Task: estimate the r²SCAN+U result for monoclinic Cl3CrTl (No. 15).
Answer: largest altermagnetic band splitting 0.10 eV, average altermagnetic spin splitting 0.032 eV and E(lowest non-altermagnetic order) − E(lowest altermagnetic order) 0.0 meV per magnetic atom

Q: What does PBEsol+DMFT at 600 K, paramagnetic give for Pt3VO8 (P2/m) (double counting: following, kelvin: 600)?
A: The DMFT long-time local moment along one axis in the paramagnetic state, maximum over sites is 1.0 μ_B and the largest single-axis instantaneous local moment from dynamical mean-field theory is 1.60 μ_B.

Q: What does HSE06 hybrid DFT give for monoclinic silver(I) bromide (AgBr) (No. 12)?
A: The total magnetic moment per atom is 0.00 μB/atom.

Task: estimate the r2SCAN meta-GGA result for antiperovskite BiCa3N (No. 221).
Answer: density 4.89 g cm⁻³ and E_coh 3.88 eV per atom